Calculated properties

crystal  symmetry  case  method  result
RbN3  P4/mmm, No. 123  -  PET-MAD-S 1.6+D3(BJ) (machine-learned potential)  elastic stiffness coefficient c44 2.02 GPa; Poisson's ratio (Voigt–Reuss–Hill average) 0.361
NiAs-type IrSn  P63/mmc  +1.6% biaxial strain in the (0001) plane, other dimensions held  DFT-PBEsol  resistivity ρ at 300 K 10.2 micro-ohm cm